Computed values

## IrLa2O2P2Ru (space group No. 115)
DFT (r2SCAN) results
calculated bandgap energy: 0.00 eV

## Ca5N5Np (space group No. 12)
hybrid DFT (HSE06) results
calculated bandgap energy: 1.73 eV

## Zr12Co6Sb (space group Im-3)
DFT (r2SCAN) results
calculated bandgap energy: 0.00 eV

## AgVBr4 (space group C2/c)
r2SCAN+U+rVV10 results
calculated bandgap energy: 0.86 eV

## Au3NbTe4 (space group No. 215)
hybrid DFT (HSE06) results
calculated bandgap energy: 1.57 eV

## Pd4Si4Ti3 (space group No. 71)
DFT (r2SCAN) results
calculated bandgap energy: 0.00 eV

## F3InSn (space group No. 63)
hybrid DFT (HSE06) results
calculated bandgap energy: 2.30 eV

## UO2(O2)·4H2O (space group No. 15)
r2SCAN+rVV10 results
calculated bandgap energy: 2.54 eV

## CuIr2Sc4 (space group No. 166)
DFT (r2SCAN) results
calculated bandgap energy: 0.00 eV

## CrH6KNa2 (space group No. 14)
DFT (r2SCAN) results
calculated bandgap energy: 2.76 eV

## CsF6HgIr (space group No. 149)
hybrid DFT (HSE06) results
calculated bandgap energy: 2.23 eV

## Cs4O12Pu3Tl (space group No. 12)
hybrid DFT (HSE06) results
calculated bandgap energy: 2.09 eV

## double perovskite CuIrLa2O6 (space group No. 14)
hybrid DFT (HSE06) results
calculated bandgap energy: 0.91 eV

## CaCuF6 (space group C2/m)
DFT (r2SCAN) results
calculated bandgap energy: 0.45 eV

## Cd2PbSiAs4 (space group I-4)
hybrid DFT (HSE06) results
calculated bandgap energy: 0.43 eV

## Au3Ge3Sr (space group No. 11)
DFT (r2SCAN) results
calculated bandgap energy: 0.00 eV